We ran HSE06 on r2SCAN geometries on AlP (F-43m) with Zn on 6.25% of the Al sites (1.5×10²¹ cm⁻³) (periodic array of neutral dopants, at the undoped r2SCAN lattice, no spin-orbit coupling) (remark: not checked against measurements) and found that its EV(doped) − EV(undoped) with the host cores aligned is 0.194 eV, its Bloch spectral weight of the VB edge is 91 %, its Zn contribution to the valence band maximum is 4.3 %, its doping-induced conduction band edge shift (aligned at the host cores) is 0.120 eV, its Bloch spectral weight of the CB edge is 99 % and its Zn contribution to the conduction band minimum is 2.6 %.

When wurtzite CdS (P6₃mc) in which Cl replaces 6.25% of the S atoms, a dopant density of 1.2×10²¹ cm⁻³ (periodic doping, neutral charge state, lattice vectors held at pristine r2SCAN+rVV10 values, SOC off) is calculated with TASK on r2SCAN geometries (remark: not checked against measurements), the EV(doped) − EV(undoped) with the host cores aligned is -0.040 eV, the Bloch spectral weight of the VB edge is 87 %, the Cl contribution to the valence band maximum is 0.3 %, the doping-induced conduction band edge shift (aligned at the host cores) is -0.197 eV, the Bloch spectral weight of the CB edge is 98 % and the Cl contribution to the conduction band minimum is 2.2 %.